First-principles data

formula  symmetry  case  functional  remark  ΔEf [eV per atom]
Al5CuAg2  Cmmm, No. 65  -  PET-MAD-S 1.6 (machine-learned potential)  -  -0.03
Zr3Ba4S10  I4/mmm, No. 139  -  MACE-MPA-0 (machine-learned potential)  -  -1.84
SnWCa4O8  P4/mmm, No. 123  -  GGA-PBEsol  -  -2.49
MgGe2O5  Cmcm, No. 63  -  r²SCAN  -  -2.11
Ag3Na2KO6  C2/m, No. 12  -  r²SCAN+D4  doubtful: it includes the strain energy of another functional's geometry  -0.79
HgCd5S3Se3  P3m1, No. 156  -  rev-vdW-DF2  -  -0.58
Ga4Cu2VZr  P4mm, No. 99  -  HSE  -  -0.22
RuAsSe  P2_1, No. 4  -  GGA-PBEsol  -  -0.47
Al4Au2Sc3  C2/m, No. 12  -  r²SCAN  -  -0.70
Ni3Cu2  R-3m  -  MACE-MPA-0 (machine-learned potential)  -  0.01
Bi2CN2O2  P-3m1, No. 164  -  LDA  -  -0.71
Sc4O3  I4/mmm  -  GGA-PBEsol  -  -2.65
Ag12AuIn3  P4/mmm  -  SevenNet-l3i5 (machine-learned potential)  -  -0.04
In5As2P2Sb  P1  P1 order with 44% unlike pairs  r²SCAN  -  -0.33
BaCaSn2O6  Amm2  -  GGA-PBEsol  -  -2.28
SnAl2MgO6  P-3m1, No. 164  -  vdW-DF-C09  doubtful: it includes the strain energy of another functional's geometry  -2.63
ordered Zr0.25Ti0.75Te2  R-3m, No. 166  -  HSE06+D3(BJ)  -  -0.85
Nb2Ru  P-3m1  -  HSE  -  -0.38
WNbSi4C6  P3m1  -  GGA-PBEsol  -  0.08
SrGe2Br6  C2/m, No. 12  -  LDA  -  -1.36
PtCoMn2  P4/mmm, No. 123  -  OFR2  doubtful: it includes the strain energy of another functional's geometry  -0.23
TiSnS2Se2  P-1, No. 2  -  r²SCAN+D3(BJ)  -  -0.90
AlTaNb2  P4/mmm, No. 123  -  GGA-PBEsol  -  -0.16
GaIn2La6Ge  F222, No. 22  -  r²SCAN+SOC  -  -0.64